DFT results

Within rev-vdW-DF2//r²SCAN+rVV10, the reaction [C5H13O2Si]* + Ru(tmm)(CO)3 → [C5H13O2Si]Ru(tmm)(CO)2* + CO (Ru(tmm)(CO)3 = tricarbonyl(trimethylenemethane)ruthenium) at a full inhibitor layer of trimethoxy(propyl)silane (bound by Si(nPr)(OMe)3 + H* → SiC5H13O2* + CH4O; 2.8 per nm²), less one molecule per cell, on amorphous SiO2 with 4.1 OH per nm² (1.45 nm² cell) (remark: not checked against measurements; one patch of a glass that a learned potential made; the slab has a lower form) is found to have a ΔE_rxn (separated reactants → adsorbed products) of 1.03 eV and a reaction energy from the separated reactants to the separated products of 1.07 eV.
Within r2SCAN meta-GGA, a Zn atom (bonded to 5 O and 1 H; to 5 O without the defect; 2.04 Å from the defect) at interstitial H (charge -1; as H on metal; nearest metals Zn at 1.6 Å, Zn at 2.0 Å, Zn at 2.6 Å, Ga at 3.1 Å and Ga at 3.2 Å) in amorphous InGaZnO4 with a low mass density of 5.53 g cm⁻³ (remark: such values missed their lab check; a learned potential made the glass; usually not the lowest form at this charge) is found to have a ⁶⁷Zn C_Q of 15.5 MHz and an asymmetry parameter η of the electric field gradient tensor of 0.59.
the reaction GeCl2(NH2)2(g) + e⁻ → GeCl2(NH2)(g) + NH2⁺(g) + 2e⁻ was studied in r²SCAN-D4//ωB97X-D3(BJ) (remark: not checked against measurements), where its 0 K thermochemical threshold energy equals 14.41 eV.
the gas-phase ion-pair formation e⁻ + Co(CO)2(NO)(NCMe) → Co(CO)2(NO)⁻ + MeCN⁺ + e⁻ (NCMe: acetonitrile) was studied in B2GP-PLYP-D3(BJ)//ωB97X-D3(BJ) (remark: not checked against measurements), where its 0 K thermochemical threshold energy equals 11.48 eV.
Within HSE06 on r²SCAN+rVV10 geometries, layered hexagonal GaN co-doped with 4.17 cat% Zn and 4.17 cat% Si, held flat (0 GPa, Ga44Zn2Si2N48 quasirandom supercell, single configuration) (remark: this method missed its lab check) is found to have a calculated E_g (counting any defect levels) of 2.74 eV.
the gas-phase dissociation SiMe2(OiPr)⁻ → SiMe2⁻ + OiPr was studied in ωB97M-V//ωB97X-D3(BJ) (remark: not checked against measurements), where its D(0 K) equals 4.42 eV.
Within r²SCAN + T-matrix and Boltzmann transport, interstitial As in diamond cubic Si (Fd-3m) (charge +1, no free-carrier scattering, 1e20 defects/cm³) (remark: this method missed its lab check on dopants that give free carriers) is found to have a κ_L (300 K, massless defect, IFC perturbation only) of 71.7 W/(m K).
an O vacancy near the interface of SiO2 on 4H-SiC, polar (0001)/(000-1) faces (0.7 Å into the amorphous SiO2 from interface 2, the C face, (000-1), of 4H-SiC against SiO2, at a site bonded to 1 C + 1 Si) was studied in HISS (remark: one site in one model; the same calculation in HSE06 missed its lab check), where its defect effective U parameter centered on charge state 0 equals 4.69 eV.
Within RPBE ΔSCF on r²SCAN+rVV10 geometries, a Mo atom (in Cl3Mo; bonded to 3 Cl, and to 3 Ru of the surface) of the adsorbed product of the step MoCl4* → MoCl3* + Cl* (earlier: MoCl5 dissociates at its bond to Cl) on adsorbate-free Ru (0001) facet (at a coverage of 0.99/nm²) (remark: not checked against measurements; the product may have lower forms; less sure for a transition metal in a compound) is found to have a Mo 3d5/2 core-level shift vs. Mo bonded to 6 C in gaseous molybdenum hexacarbonyl (adsorbate-free surface work function added) of -1.67 eV.
the reaction Ti(N(CH3)2)3(Cp)* + H* → Ti(N(CH3)2)2(Cp)* + HN(CH3)2* on Al-terminated γ-TiAl(110) was studied in optB88-vdW//rev-vdW-DF2 (remark: this method puts whole depositions too far uphill), where its ΔE_rxn (species adsorbed separately) equals -1.10 eV.
Within binary-encounter-Bethe (BEB) theory on Hartree-Fock orbitals with an ωB97M-V threshold, gaseous IrOBr (name: bromooxoiridium) (remark: not checked against measurements; Hartree-Fock's electronic state may differ from DFT's) is found to have a k_ion (Maxwellian electrons, k_BT = 2 eV) of 2.1e-16 m³/s, a k_ion (Maxwellian electrons, k_BT = 3 eV) of 1.8e-15 m³/s, a k_ion (Maxwellian electrons, k_BT = 5 eV) of 1.3e-14 m³/s and a k_ion (Maxwellian electrons, k_BT = 10 eV) of 6.7e-14 m³/s.
the gas-phase reaction SiH(CH3)3 → Si(CH3)3 + H was studied in ωB97M-V//PBE0-D3(BJ) (remark: not checked against measurements), where its ΔH_rxn at 298 K equals 399.4 kJ/mol.